amorphous SiO2 with 4.1 OH per nm², reaction O-H* + MoCl5 → O-MoCl4* + HCl at a full inhibitor layer of methanesulfonic acid (bound by MeSO3H + OH* → CH3SO3* + H2O; 3.4 per nm²), less one molecule per cell,, 1.45 nm² cell
functional: optB88-vdW//r2SCAN+rVV10
remark: not checked against measurements; an unconfirmed saddle; one patch of a glass that a learned potential made; the slab has a lower form
transition-state level, with the zero of energy at the separated reactants: 0.65 eV
reaction barrier from the adsorbed state: 1.69 eV
shift of the transition-state energy by the inhibitor, inhibited less uninhibited surface, each at its best site: 1.27 eV